Computed values

Formula	Symmetry	Functional	Result
C21H44LiN3Si2	P1	r2SCAN+rVV10	effective electron mass along a direction 16° from [010] 0.78 m₀; electron effective mass in a direction tilted 8 degrees from the a axis 0.95 m₀; effective electron mass along c* 2.8 m₀
V2Pd8Zn	C2/m	r2SCAN	magnetic moment per atom 0.00 μB per atom